1. Hf3Co8Zn [R3m]: r2SCAN EFG tensor eigenvalue V<sub>zz</sub> for Zn -0.18 ×10²¹ V/m², electric field gradient asymmetry η at the zinc nucleus 0.00, magnitude of C<sub>Q</sub>(Zn) 0.522 MHz, highest Zn NQR frequency 0.156 MHz
2. Li2NiMn3O8 [P4332]: r²SCAN+U shifted to the HSE06 gap photon energy hν at the 10 per micron onset of direct absorption 3.77 eV, absorption coefficient at 589 nm from direct transitions 0.00 per μm, photovoltaic efficiency limit of a 0.5 μm film from direct optical transitions 0.8 %